RPA@r2SCAN gives ScInAl2N4 (space group Cm) an E$_f$ of -1.1 eV atom⁻¹. DFT (r2SCAN) gives LiLuSi$_2$O$_6$ (space group No. 148) a low-frequency dielectric constant of 11. N12 predicts that InGa5As3Sb3 (space group P3m1) (+2.4% biaxial strain in the (0001) plane) has an atomic volume of 27 Å³/atom. rVV10 predicts that SnGe5P6 (space group Cm) (at 3 GPa) has a density of states within about 0.4 eV of the Fermi energy of 0.102 states/eV per atom. DFT (PBEsol) predicts that CaMgY$_4$O$_8$ (space group No. 38) has a mean electronic dielectric constant ε$_∞$ of 4.223 and an isotropically averaged refractive index n(λ → ∞) of 2.055. hybrid DFT (HSE06) predicts that Lu4S3O4 (space group Amm2) has a calculated minimum direct band gap of 2.894 eV and a m$_h$* (harmonic average over directions) of 0.717 m_0. hybrid DFT (HSE06) predicts that TaNb$_5$S$_6$ (space group No. 162) (+3% isotropic strain within the (0001) plane) (remark: without LO-TO splitting) has a highest Γ-point phonon frequency of 379 cm⁻¹. DFT-LDA gives Sr$_3$STe$_2$ (space group No. 164) a Debye temperature derived from elastic moduli of 247.6 K.